Calculated properties

According to harmonic transition-state theory on rev-vdW-DF2, the H-transfer step from adsorbed CH3CH2CH2CH3 to the Rh(100) surface, CH3CH2CH2CH3* → CH3CH2CH2CH2* + H* (remark: this method missed its lab check on barriers) has a log10 of the forward rate constant in s⁻¹ (200 °C) of 8.4, a log10 of the forward rate constant in s⁻¹ (300 °C) of 9.0, a log10 of the forward rate constant in s⁻¹ (400 °C) of 9.5, a log10 of the backward rate constant in s⁻¹ (300 °C, per site at unit coverages) of 8.0 and a log10 of the reaction probability per collision from the gas (300 °C) of -1.7.

At the harmonic transition-state theory on r²SCAN+rVV10//rev-vdW-DF2 level, RuCl4* + H* → RuCl3* + HCl* over Ru(0001) at an H precoverage of 11.8 per nm² (in-plane cell area 1.02 nm²) (remark: the same calculation in rev-vdW-DF2 missed its lab check on clean surfaces' barriers; the barrier may be too high, as the path starts above the reactants' lowest state; the barrier may be too low, as DFT didn't follow the whole path; DFT didn't follow the whole path; may be too fast, as any rise to the separated fragments isn't counted) shows a log10 of the forward rate constant in s⁻¹ (200 °C, per site at unit coverages) of -12.1, a log10 of the forward rate constant in s⁻¹ (300 °C, per site at unit coverages) of -7.4 and a log10 of the forward rate constant in s⁻¹ (400 °C, per site at unit coverages) of -4.2.

According to harmonic transition-state theory on optB88-vdW//rev-vdW-DF2, CH2NH2* → CHNH2* + H* on Al/Cu-terminated θ-CuAl2(101) (remark: the same calculation in rev-vdW-DF2 missed its lab check on barriers) has a log10 of the forward rate constant in s⁻¹ (200 °C) of -0.6, a log10 of the forward rate constant in s⁻¹ (300 °C) of 1.7, a log10 of the forward rate constant in s⁻¹ (400 °C) of 3.4 and a log10 of the backward rate constant in s⁻¹ (300 °C, per site at unit coverages) of 5.8.

According to harmonic transition-state theory on rev-vdW-DF2, *Al(CH3)2Cl2 + *NiCl → *Al(CH3)Cl2 + *Ni(CH3)Cl on Al-terminated NiAl(100) (remark: this method missed its lab check on barriers; the saddle is only one stage's, and another may be higher; DFT didn't follow the whole path) has a log10 of the forward rate constant in s⁻¹ (200 °C, per site at unit coverages) of 8.3, a log10 of the forward rate constant in s⁻¹ (300 °C, per site at unit coverages) of 9.0, a log10 of the forward rate constant in s⁻¹ (400 °C, per site at unit coverages) of 9.4 and a log10 of the backward rate constant in s⁻¹ (300 °C, per site at unit coverages) of 2.5.

According to harmonic transition-state theory on RPBE//rev-vdW-DF2, the reaction Mo((CH3)3CN)2(N(CH3)2)2* → Mo((CH3)3CN)(N(CH3)2)2* + (CH3)3CN* on Si-terminated tetragonal MoSi2(112) precovered with 19.4 Mo per nm² (1.65 nm² cell) (remark: an adsorbed state may be short-lived; only an estimate, as no saddle converged; may be too fast, as any rise to the separated fragments isn't counted) has a log10 of the forward rate constant in s⁻¹ (200 °C) of 11.7, a log10 of the forward rate constant in s⁻¹ (300 °C) of 12.2 and a log10 of the forward rate constant in s⁻¹ (400 °C) of 12.5.

At the harmonic transition-state theory on optB88-vdW//rev-vdW-DF2 level, the elementary step SiClF3* → SiClF2* + F* on the Si-terminated (210) surface of HfSi (cell with b < c < a) (remark: the same calculation in rev-vdW-DF2 missed its lab check on barriers; DFT didn't follow the whole path) shows a log10 of the forward rate constant in s⁻¹ (200 °C) of 9.2, a log10 of the forward rate constant in s⁻¹ (300 °C) of 9.7, a log10 of the forward rate constant in s⁻¹ (400 °C) of 10.0, a log10 of the backward rate constant in s⁻¹ (300 °C, per site at unit coverages) of -2.6 and a log10 of the reaction probability per collision from the gas (300 °C) of -2.0.

According to harmonic transition-state theory on r²SCAN+rVV10//rev-vdW-DF2, the decomposition of SiCl4* to SiCl3* + Cl* over Ni/Si-terminated NiSi(111) in the presence of coadsorbed CO (6.9 nm⁻²) (in-plane cell area 1.16 nm²) (remark: the same calculation in rev-vdW-DF2 missed its lab check on clean surfaces' barriers; the surface itself rearranges; may be too fast, as any rise to the separated fragments isn't counted) has a log10 of the forward rate constant in s⁻¹ (200 °C) of -7.4, a log10 of the forward rate constant in s⁻¹ (300 °C) of -4.0, a log10 of the forward rate constant in s⁻¹ (400 °C) of -1.7 and a log10 of the reaction probability per collision from the gas (300 °C, if the layer doesn't block it) of -15.3.

According to harmonic transition-state theory on optB88-vdW//rev-vdW-DF2, the reaction CH3CH2OH* → CH2CH2OH* + H* on Ir(111) precovered with 2.9 CH2CHCH2 per nm² (1.03 nm² cell) (remark: the same calculation in rev-vdW-DF2 missed its lab check on clean surfaces' barriers) has a log10 of the forward rate constant in s⁻¹ (200 °C) of 1.1, a log10 of the forward rate constant in s⁻¹ (300 °C) of 2.8, a log10 of the forward rate constant in s⁻¹ (400 °C) of 4.0 and a log10 of the backward rate constant in s⁻¹ (300 °C, per site at unit coverages) of 5.0.